Calculated properties

formula, space group, method, remark, formation energy [eV/atom]
In4S2SeTe, "Cm, monoclinic", r2SCAN+D3(BJ), -, -0.64
Au2RhTa, "P4/mmm, tetragonal", SCAN, doubtful: it includes the strain energy of another functional's geometry, -0.05
ordered Ge0.5Si2.5C, "P3m1, trigonal", HSE, -, 0.40
P2PdW, "P63/mmc, hexagonal", HSE, -, -0.47